Calculated properties

TaNb5P6(010) (No. 44), d_slab = 10.0 Å
functional: DFT-PBE
mean nearest-neighbour distance: 2.480 Å
extent of the slab's atomic coordinates along the surface normal: 8.454 Å
closest atom–atom distance: 2.398 Å